Simulation summary

When an O atom (bonded to 2 Ga and 1 Zn; to 2 Ga without the defect; 2.78 Å from the defect) at an O vacancy holding two H (charge 0; as two H on metals; the missing O was bonded to 2 Ga and 1 Zn; nearest metals Ga at 2.0 Å, Zn at 2.0 Å, Ga at 2.3 Å, Ga at 3.2 Å and Ga at 3.2 Å) in amorphous Ga-Zn oxide (Ga:Zn = 2:1) is calculated with r2SCAN meta-GGA (remark: not checked against measurements; a learned potential made the glass; with the core hole its sign may differ), the initial-state O 1s core-level shift (CLS) from the mean O binding energy in the defect-free film is 0.20 eV and the initial-state O 1s core-level shift (CLS) from the same atom's binding energy in the pristine structure is 0.85 eV.